CH3CCC(CH3)O* → CH3C(O)CCCH2* + H* step on ruthenium/silicon-terminated CsCl-type RuSi(110); r2SCAN+rVV10//rev-vdW-DF2 (remark: the same calculation in rev-vdW-DF2 missed its lab check); reaction barrier measured from the adsorbed reactant 0.63 eV; E_TS relative to the gas-phase reactant -2.09 eV
thermal ALD of IrAl on Al/Ir-terminated IrAl(110) from Ir(C2H4)2Cp, then AlCl3, then H2, doses: 10 Pa for 2 s then 100 Pa for 10 s then 100 Pa for 10 s, with 5 s purges; a mean-field microkinetic model on r2SCAN+rVV10//rev-vdW-DF2 (worse than guessing on published processes) (remark: this model missed its lab check; the model has no sink for the precursor's carbon, so any that stays limits growth; self-limited growth, off the film's composition; not yet steady); net growth per cycle of aluminum at a deposition temperature of 200 °C 0.062 atoms/nm²; net growth per cycle of iridium at a deposition temperature of 200 °C 1.4 atoms/nm²
dissociation of adsorbed SiFI into SiF* and I* on Si-terminated NbSi2(10-12); rev-vdW-DF2 (remark: this method missed its lab check); reaction barrier measured from the adsorbed reactant 0.08 eV
Ti(NH3)F* → TiF* + NH3* on N/Ti-terminated TiN(100); RPBE//rev-vdW-DF2 (remark: this method puts whole depositions too far uphill); energy change of the surface reaction, each species adsorbed on its own 0.22 eV
a-InZnO (In:Zn = 1:5), O atom (bonded to 4 Zn; 3.00 Å from the defect) (the higher in coupling of 2 such) at interstitial H (charge -1; as a hydroxyl; nearest metals Zn at 2.3 Å, Zn at 2.3 Å, In at 2.5 Å, Zn at 2.6 Å and Zn at 2.6 Å); LAK on r2SCAN geometries (remark: such values missed their lab check; a learned potential made the glass; it may ionize in a larger cell; metals trap two of the electrons, and in HSE06 such forms are almost never as stable as charge +1; includes a lasting rearrangement of the glass); ¹⁷O quadrupole coupling constant (C_Q) 2.53 MHz
an isolated pair of neutral Se and Tl atoms, lowest electronic state found; scalar-relativistic r2SCAN; gap from the lowest to the next electron configuration found with the atoms 0.35 Å apart 0.36 eV; gap from the lowest to the next electron configuration found with the atoms 0.4 Å apart 0.77 eV; gap from the lowest to the next electron configuration found with the atoms 0.45 Å apart 0.17 eV; gap from the lowest to the next electron configuration found with the atoms 0.5 Å apart 0.55 eV; gap from the lowest to the next electron configuration found with the atoms 0.6 Å apart 0.49 eV; gap from the lowest to the next electron configuration found with the atoms 2.2 Å apart 0.89 eV
fluorite AuAl2(110) under a thin melt-quenched TiN layer, layer of 44 atoms per nm², mean of 2 samples, 153 Å² surface cell; r2SCAN (remark: a learned potential made the layer; the bare face reconstructs in this cell); mean Al–N bond distance across the interface between added atoms and substrate 1.98 Å; mean Al–Ti bond distance across the interface between added atoms and substrate 2.97 Å; mean Au–Ti bond distance across the interface between added atoms and substrate 2.93 Å
wurtzite BeO in P63mc, B on Be's site next to a vacancy of Be, charge +1, C1 symmetry; RPBE at r2SCAN's lattice; length of the shortest B–O bond at the defect center 1.431 Å
reaction Ti(N(CH3)2)4(g) + 7 AlH3(N(CH3)3)(g) → Al3Ti(s) + 4 AlH2(N(CH3)2)(g) + 7 N(CH3)3(g) + 13/2 H2(g); r2SCAN+rVV10//rev-vdW-DF2 (remark: this method missed its lab check, putting depositions too far uphill); reaction energy without zero-point or thermal corrections 2.77 eV; ΔG at 200 °C with each gas at 1 bar -3.45 eV; ΔG at 300 °C with each gas at 1 bar -4.63 eV; ΔG at 400 °C with each gas at 1 bar -5.82 eV
Si (Fd-3m) doped with 1.56 at.% substitutional In (7.7×10²⁰ cm⁻³), periodic array of neutral dopants, at the undoped r2SCAN lattice, no spin-orbit coupling; r2SCAN (remark: not checked against measurements); distance of E_F below the VB edge 0.231 eV; depth of E_F below the CB edge 0.864 eV
polar orthorhombic (Pca21) HfO2 with Ca on 3.12% of the cation sites and compensating vacancies on 1.56% of the O sites, (001) film at -1% biaxial strain, one quasi-random Hf31CaO63 cell, single domain, axis 1 the long one and 3 along the polarization as counted from fluorite; LDA (remark: not checked against measurements); e33 piezoelectric coefficient -1.11 C/m2; e31 piezoelectric coefficient -0.75 C/m2; e32 piezoelectric coefficient -1.37 C/m2; e15 piezoelectric coefficient -0.03 C/m2; e24 piezoelectric coefficient 0.73 C/m2
Ru in place of one Mo atom in the top plane of the Mo(110) surface; rev-vdW-DF2; h_Ru above the clean-surface top atomic plane -0.10 Å; off-site displacement of Ru 0.10 Å; distance from the ruthenium atom to its nearest molybdenum neighbor 2.59 Å; Bader charge of the ruthenium atom -0.72 e; maximum atomic displacement d_max in the host 0.03 Å
cubic Ni (nickel) in Fm-3m, cubic, Cd solute atom at the (111) surface, unreconstructed, with the A step (close-packed, with a square microfacet), on the vicinal (557) surface with terraces 12.0 Å wide, one Cd per 7.3 Å of step, with Cd in place of a top-layer Ni atom at the step's foot; PBEsol (remark: converged only to about 0.04 eV); WF shift vs. the pristine surface -0.01 eV
pair of neutral Sc and Re atoms in vacuum, lowest electronic state found, head-on collision, by centre-of-mass energy; scalar-relativistic ωB97M-V (remark: not checked against measurements; lacks spin-orbit coupling, which matters here); r_min(E = 1 eV) 1.779 Å; r_min(E = 3 eV) 1.659 Å; r_min(E = 10 eV) 1.482 Å; r_min(E = 30 eV) 1.291 Å; r_min(E = 100 eV) 1.055 Å
amorphous In-Ga-Zn-O (In:Ga:Zn = 2:1:2), In atom (bonded to 6 O at 2.08 to 2.37 Å), defect-free, quenched sample 3; r2SCAN with semicore states (remark: such values missed their lab check, which had only other elements; a learned potential made the glass; the sign means little, as η is near 1); ¹¹⁵In quadrupolar coupling constant C_Q 306 MHz
O at an interstitial site in amorphous Ga-Zn oxide (Ga:Zn = 1:5 at. ratio), Fermi level at the conduction band minimum, against ½O2; r2SCAN (remark: a learned potential made the glass; not checked against measurements, and a related check on crystals missed); site-to-site standard deviation of the formation energy in charge state 0 0.13 eV; site-to-site standard deviation of the formation energy in charge state -2 0.19 eV
gas-phase formation of In(SiHCl2)Cl2 and HCl from InCl3 and SiH2Cl2 by silylation; PBE0-D3(BJ)//ωB97X-D3(BJ) (remark: not checked against measurements); ΔH‡(298 K) relative to separated reactants on the singlet surface 130.0 kJ mol⁻¹
amorphous SiO2 with 4.1 OH per nm², loss peak (mostly the O-H stretch of hydrogen-bonded OH bonded to Si) in the infrared difference spectrum (after less before, reacting groups only, field normal to the surface, 20 cm-1 line width) of the step O-H* + (O)2HfCl2* → (O)3HfCl* + HCl (earlier: HfCl4 binds at O-H and loses Cl as HCl, then the grafted group loses Cl as HCl to another O-H), 1.5 nm² cell; r2SCAN+rVV10 (remark: not checked against measurements; one small patch, and a learned potential made the glass; the product may have lower forms); I_IR lost per cell (one line of equal height) 160 km/mol
InGaZnO4:Nb (R3m, 25% substitution on the Zn site, [Nb] = 3.1×10²¹ cm⁻³), crystal with Ga and Zn in separate layers, periodic array of neutral dopants, at the undoped r2SCAN lattice, no spin-orbit coupling; r2SCAN (remark: not checked against measurements); Fermi-surface band velocity as a fraction of the undoped band's, corrected for folding by the dopant superlattice 0.99; unfolded spectral weight at the Fermi wave vector k_F 94 %; contribution of niobium orbitals to the band on the Fermi surface (FS) 2.4 %; pre-doping band weight on the replaced atom at E_F 1.9 %
O interstitial in amorphous In-Ga-Zn-O (In:Ga:Zn = 10:1:1), at a site where it rests at charge 0 as a peroxide ion, with O bonded to Zn at 2.10 Å, In at 2.28 Å, and O bonded to In at 2.18 Å, In at 2.19 Å, In at 2.37 Å; r2SCAN (remark: a learned potential made the glass; not checked against measurements, and a related check on crystals missed; a single hole may be bound too weakly; one site in one model; includes a lasting rearrangement of the glass); (0/1−) thermodynamic transition level below the conduction band edge 0.02 eV; (1−/2−) thermodynamic transition level below the conduction band edge 0.57 eV; (0/1−) thermodynamic transition level above the valence band edge 1.08 eV; (1−/2−) thermodynamic transition level above the valence band edge 0.53 eV
Al(N(CH3)2)(acac)* decomposition to Al(N(CH3)2)* + acac* over NiAl(110) (Al/Ni-terminated), acac: acetylacetonate; RPBE//rev-vdW-DF2; reaction barrier measured from the adsorbed reactant 1.84 eV
MoSi2 in I4/mmm, In on Mo's site; RPBE + defect scattering theory (remark: not checked against measurements; only the initial slope, as a whole at.% may add far less; may not be converged with the cell's size); Tr(Δρ_0)/(3c) (c → 0) 227 μΩ cm per at.%
substitutional N at the Ta site 4.0 Å below the Al-terminated Al3Ta(110) surface, N relaxes off the site; rev-vdW-DF2 (remark: this method missed its lab check on pure metals); E_subst for N replacing Ta, with μ(N) = E(NH3, gas) − (3/2)E(H2, gas) and μ(Ta) = E(solid Ta) per atom 1.94 eV
gas-phase dissociation HfCl2(NMe2)2⁺ → HfCl2(NMe2) + NMe2⁺; ωB97M-V//ωB97X-D3(BJ) (remark: not checked against measurements; a ground state's spin is unsure; the ion is taken intact, though it has a lower isomer); ΔE_diss(0 K) 5.08 eV